Simulation summary

We ran PBEsol on r2SCAN+rVV10 geometries on a vacuum-separated Hf0.5Zr0.5O2 (010) slab containing 6 cation planes and constructed from the non-centrosymmetric orthorhombic structure (space group Pca2_1) ([001] polar axis, layer-by-layer Hf/Zr ordering, peroxide-type O adsorption on both faces (1 added O per face per 27 Å²)) (remark: not checked against measurements; the bare film is only metastable) and found that its energy change from the bare film (per O added as a peroxide, taking up O2, negative if favorable) is 0.094 eV.
When a freestanding HfO2 membrane with (101) faces and 5 cation layers, derived from the tetragonal P42/nmc polymorph (orientation given for a 3.6 × 3.6 × 5.2 Å bulk cell, excess oxygen bound as peroxide, 4 O per 45 Å² cell on each surface) is calculated with LDA on r2SCAN+rVV10 geometries (remark: not checked against measurements; the bare film is only metastable; it may have no barrier to the lower form; only metastable), the energy change from the bare film (per O added as a peroxide, taking up O2, negative if favorable) is 0.161 eV.
We ran r2SCAN on r2SCAN+rVV10 geometries on a freestanding ZrO2 membrane with (001) faces and 6 cation layers, derived from the tetragonal P42/nmc polymorph (indices w.r.t. 3.6×3.6×5.2 Å cell, O swapped for 2 Cl on both sides, 1× per side per 26 Å²) (remark: not checked against measurements; the bare film is only metastable; it may have no barrier to the lower form; only metastable) and found that its energy change from the bare film (per O replaced by 2 Cl, taking up HCl and giving off H2O, negative if favorable) is -0.210 eV.